Computed values

pristine β-Si$_3$N$_4$(0001), surface Si atom (bonded to 3 N, and to O of the adsorbate; 0.3 Å below the adsorbate-free surface's top heavy atom; Si-N 1.70 to 1.77 Å, Si-adsorbate O 1.69 Å) beside intact adsorbed CoCp(CO)2, coverage 0.67 per nm²
functional: HSE06 ΔSCF on r2SCAN+rVV10 geometries
remark: its lab check passed, but had no case like this; the surface is metastable, as it has a lower form
Si 2p3/2 BE (vs. E$_{vac}$ of the adsorbate-free surface, one-point calibration to experiment): 108.05 eV
Si 2p3/2 relative binding energy (substrate line set to zero): 1.24 eV

OsAl (space group Pm-3m), interstitial He, most stable site, He next to 2 Os and 4 Al
functional: r2SCAN
d$_{min}$(He-Os): 1.94 Å
d$_{min}$(He-Al): 2.26 Å
separation of the helium atom from the closest ideal He-neighboring osmium lattice site: 1.50 Å

O vacancy with added H near the amorphous ZrO$_2$/amorphous Al$_2$O$_3$ interface, 5.2 Å into the amorphous Al2O3 from interface 1
functional: HSE06
remark: one site in one model; a nearby site is lower; a lower state of another sort isn't counted; a lower structure may be missing; the passivant doesn't stay bonded at the defect; includes a wider rearrangement of the stack; its depth differs with its charge; not checked against measurements
H binding energy relative to interstitial H 4.7 Å into a-Al$_2$O$_3$, positive if bound, E$_F$ at the VBM of a-ZrO$_2$: 1.51 eV

monoclinic hafnium oxide (space group P2$_1$/c), Y–Mg defect pair (Y$_{\mathrm{Hf}}$–Mg$_{\mathrm{Hf}}$), charge -1, atom: Mg with 7 O at 2.03 to 2.29 Å, part of the defect
functional: r2SCAN
net Bader charge on Mg in the ground state: 1.71 e

gaseous VO(NH2)2, name: diamidooxovanadium
functional: binary-encounter-Bethe (BEB) theory on G0W0 levels//ωB97X-D3(BJ)
remark: not checked against measurements
peak electron-impact total ionization cross section (TICS): 11.1 Å²
electron energy at the ionization cross section maximum: 84 eV

clean (111) surface of iridium, band of the antisymmetric deformation of CH3 bonded to Si (6 modes per cell) at the reacting site before the step SiMe3* → SiMe2* + Me* (earlier: SiMe3(NMe2) dissociates at its bond to NMe2), 1.0 nm² cell
functional: rev-vdW-DF2
remark: such values missed their lab check in r2SCAN+rVV10
intensity-weighted average harmonic wavenumber: 1392 cm⁻¹

hydroxylated α-quartz SiO$_2$(0001) with 9.7 geminal silanols per nm², etch step (*O)SiF3 + HF(g) + H2O(g) → *OH + H2O(g) + SiF4(g) (HF breaking the last Si-O back bond, with H2O as the proton's relay; once the site has reacted with 1 HF), 1.44 nm² cell
functional: HSE06-D3(BJ)//r2SCAN+rVV10
remark: r2SCAN+rVV10 missed its lab check on barriers; a higher saddle may lie on the way
saddle-point energy relative to the separated reactants: 0.04 eV

hexagonal lanthanum oxide (space group P-3m1), Zr–Al defect pair (Zr$_{\mathrm{La}}$–Al$_{\mathrm{La}}$), charge +1, atom: Zr with 6 O at 2.11 to 2.22 Å, part of the defect
functional: PBEsol ΔSCF on r2SCAN geometries
remark: such values missed their lab check, which had only other elements
Zr 3d XPS chemical shift vs. Zr on the La site (q = +1): -0.02 eV

H-covered Si(110) with one adatom bound to each topmost Si, etch step H2O2(g) → H2O (near the surface, with no covalent bond to it) + O (on the site's own Si and its neighbour Si), with the surface's Si-Si (the named bond) parted (the first reaction of H2O2 near the Si-Si chain bond of (*Si)(*SiH)2SiF), 1.25 nm² cell
functional: rev-vdW-DF2//r2SCAN+rVV10
remark: r2SCAN+rVV10 missed its lab check on barriers; another bond may react more easily
activation energy from the adsorbed state: 0.46 eV
saddle-point energy relative to the separated-reactant asymptote: 0.19 eV
activation energy of the reverse reaction: 4.94 eV
overall energy barrier (largest rise from any state to a later one): 0.46 eV

non-crystalline InGaZnO$_4$, O atom (bonded to 1 Ga and 2 Zn; 2.55 Å from the defect) at an O vacancy holding one H (charge -1; as H on metal; the missing O was bonded to 2 In, 1 Ga and 1 Zn; nearest metals In at 1.8 Å, Zn at 1.9 Å, Ga at 2.3 Å, In at 2.6 Å and Zn at 3.0 Å)
functional: HSE06 on r2SCAN geometries
remark: such values missed their lab check; a learned potential made the glass; it may ionize in a larger cell; metals trap two of the electrons, and in HSE06 such forms are almost never as stable as charge +1
¹⁷O quadrupolar coupling constant C_Q: 5.54 MHz

Au(111) + 4.6 F/nm² (adsorbed on the bare surface), reaction F(g) → F(surface), 0.87 nm² cell
functional: r2SCAN+rVV10
remark: this method missed its lab check
mean ΔE$_{rxn}$ from zero up to this coverage: -2.82 eV

polar orthorhombic Hf$_{0.5}$Zr$_{0.5}$O$_2$(111) thin film (space group Pca2_1) with platinum (111) top and bottom electrodes shorted together, 6 cation planes thick, ordered alloy, fcc Pt strained to fit the film, abrupt single-domain model, polarization counted from cubic fluorite, with Nb in place of all the outermost cations and 1/2 O added for each outermost cation at its top interface
functional: LDA on r2SCAN+rVV10 geometries
remark: not checked against measurements; an electrode reconstructed; rough, as the potential in the film isn't linear
ΔΦ$_{Bn}$ (mean of top and bottom interfaces, up minus down polarization): 0.01 eV

isolated Mn adatom on Ru(0001) under 3% biaxial compressive strain
functional: r2SCAN+rVV10
distance to the closest Ru atom at the energetically most favorable site: 2.54 Å
height h at the preferred adsorption site, above the top atom of the clean surface: 2.02 Å
Bader charge at the most stable site: 0.63 e
abs(m$_s$) of the adatom from Hirshfeld partitioning, lowest-energy adsorption site: 4.43 μ_B
energy of the hcp hollow relative to the fcc hollow: -0.091 eV

3C-SiC (space group F-43m), C on Si's site next to a vacancy of Si, 3C polytype, charge -1, spin 3/2, about Cs symmetry, nucleus: C with 1 C at 1.57 Å and 2 Si at 1.89 Å, with the most spin
functional: PBEsol on HSE06 geometries
isotropic ¹³C hyperfine coupling constant: 33.8 MHz
axial component b of the carbon-13 hyperfine tensor (A∥ = a + 2b): 19.4 MHz
net unpaired spin inside the atomic Voronoi polyhedron: 0.648 electrons

hexagonal cadmium selenide (space group P6$_3$mc), wurtzite structure, in shear on (0001) along [2-1-10], other stresses relaxed
functional: r2SCAN
E$_{strain}$ at shear strain γ = 1.4%: 0.2 meV atom⁻¹
E$_{strain}$ at shear strain γ = 3.5%: 1.4 meV atom⁻¹
E$_{strain}$ at shear strain γ = 7%: 5.6 meV atom⁻¹
E$_{strain}$ at shear strain γ = 10.5%: 12.5 meV atom⁻¹
E$_{strain}$ at shear strain γ = 14%: 21.9 meV atom⁻¹
E$_{strain}$ at shear strain γ = 17.5%: 33.4 meV atom⁻¹

RuCl4/RuAl(100) (Al termination, CH3 precoverage 6.5 nm⁻²), slab area 1.07 × 10⁻¹⁴ cm² per cell
functional: rev-vdW-DF2
remark: this method missed its lab check on clean surfaces; the layer rearranges into a higher form than its reference, and a lower one may exist
binding energy to the surface (negative if bound): -2.72 eV
weakening of adsorption relative to the clean surface (positive if weaker): 4.12 eV